Simulation summary

melt-quenched amorphous Sb–Te–Se (10 at.% Sb, 85 at.% Te and 5 at.% Se) by r2SCAN with HSE06's shift (remark: a learned potential made the glass) => refractive index at 1550 nm 4.986
melt-quenched amorphous Ge–As–Te–Se (19 at.% Ge, 34 at.% As, 27 at.% Te and 20 at.% Se) by r2SCAN with HSE06's shift (remark: a learned potential made the glass) => refractive index at 1550 nm 3.526
amorphous Ge30Ga15Se55 by r2SCAN with HSE06's shift (remark: a learned potential made the glass) => refractive index at 1550 nm 2.986
melt-quenched amorphous Ge–Te–S (19 at.% Ge, 10 at.% Te and 71 at.% S) by r2SCAN with HSE06's shift (remark: a learned potential made the glass) => refractive index at 1550 nm 2.264